Calculated properties

C in Fd-3m, Mg on C's site next to O on C's site, charge +1, spin 3/2, about Cs symmetry, nucleus: C with 4 C at 1.52 to 1.55 Å, 4.74 Å from the atom with the most spin, mean of 4 alike by HSE06 (remark: the ground state is unsure) → isotropic ¹³C hyperfine coupling a 8.28 MHz, axial ¹³C hyperfine coupling b (A∥ = a + 2b) 1.76 MHz, net spin on the atom (in its Voronoi cell) 0.037 electrons, net s spin on the atom (in its PAW sphere) 0.004 electrons, net p spin on the atom (in its PAW sphere) 0.025 electrons
4H-SiC in P6_3mc, no. 186, nearest-neighbor N_i–Ti_Si pair, 4H polytype, charge 0, spin 1/2, on the quasi-cubic site of Si, about Cs symmetry, nucleus: C with 4 Si at 1.85 to 1.90 Å, 2.56 Å from the atom with the most spin, mean of 2 alike by DD-PBE0 on HSE06 geometries → isotropic ¹³C hyperfine coupling a 18.8 MHz, axial ¹³C hyperfine coupling b (A∥ = a + 2b) 3.74 MHz, net spin on the atom (in its Voronoi cell) 0.033 electrons
BN in F-43m, C on N's site next to S on N's site, charge +1, spin 1/2, about Cs symmetry, nucleus: C with 4 B at 1.57 to 1.70 Å, part of the defect and with the most spin by r2SCAN on HSE06 geometries (remark: in a test radical the isotropic part was over 25% off the all-electron value) → isotropic ¹³C hyperfine coupling a 41.5 MHz, axial ¹³C hyperfine coupling b (A∥ = a + 2b) 38.8 MHz
monoclinic HfO2 in P2_1/c, no. 14, nearest-neighbor Zr_Hf–C_O pair, charge -1, spin 1/2, on the O site with 4 Hf at a mean 2.20 Å, about C1 symmetry, nucleus: C with 3 Hf at 2.15 to 2.27 Å and 1 Zr at 2.18 Å, part of the defect and with the most spin by r2SCAN on HSE06 geometries (remark: this charge is never the stable one; in a test radical the isotropic part was over 25% off the all-electron value) → isotropic ¹³C hyperfine coupling a 71.5 MHz, axial ¹³C hyperfine coupling b (A∥ = a + 2b) 60.0 MHz